formula & symmetry & case & method & result \\
\hline
hexagonal Ru₄Rh₃ & P6₃/m, hexagonal & V_Rh×, 28-atom supercell & HSE12s & density of states within about 0.4 eV of the Fermi level 0.811 states/eV per atom \\
(010) monoclinic CoPTe surface & P2₁/c, monoclinic & film thickness 5.8 Å & r2SCAN meta-GGA & mean distance to the nearest neighbour 2.259 Å; distance between the film's outermost nuclei 4.604 Å; shortest distance between two atoms 2.106 Å \\